DFT results

formula, space group, system, functional, remark, average nearest-neighbor outward relaxation at the defect site [Å], maximum host-atom displacement [Å]
hexagonal TaMoC2, "P-6m2, no. 187", "neutral Mo vacancy, 36-atom supercell", GGA-PBE, -, 0.173, 0.196
trigonal InGa3Te2Se2, "P3m1, no. 156", "neutral Se vacancy (site 2 of 2), 32-atom supercell", PBE+D3(BJ), "doubtful: the cell, or its vacuum, may be too small for this result", 0.765, 0.785
trigonal Ti4Cr2CN, "P-3m1, no. 164", "neutral C vacancy, 32-atom supercell", GGA-PBE, -, 0.069, 0.075
monoclinic Sn3Si2, "Cm, no. 8", "neutral Sn vacancy (site 3 of 6), 30-atom supercell", r²SCAN, -, -0.643, 2.223
ZrNbCN, P4/mmm, "neutral N-on-C antisite, 32-atom cell", GGA-PBE, -, 0.032, 0.107
tetragonal Mg2PtAg, "P4/mmm, no. 123", "neutral Mg vacancy, 32-atom supercell", GGA-PBEsol, -, -0.041, 0.100
tetragonal Pt3Al, "P4/mbm, no. 127", "neutral Al vacancy, 32-atom supercell", GGA-PBEsol, -, -0.032, 0.104
trigonal ZnAl2SiO6, "P-3m1, no. 164", "neutral Si-on-Zn antisite defect, 40-atom supercell", PBE+D3(BJ), -, -0.264, 0.346
trigonal TiCoSi, "P31m, no. 157", "neutral Co vacancy, 27-atom supercell", GGA-PBE, -, 0.004, 0.091
monoclinic Si2GeSn, "Cm, no. 8", "neutral Ge vacancy (next to 2 Ge and 2 Si), 36-atom supercell", GGA-PBE, -, -0.354, 0.624
1T-PtSe2, -, "neutral Se-on-Pt antisite defect, -2% biaxial strain in the (0001) plane, 27-atom supercell", PBE+D3(BJ), -, 0.112, 0.115
rhombohedral AuAg, "R-3m, no. 166", "neutral Ag vacancy, 32-atom supercell", GGA-PBE, -, -0.038, 0.044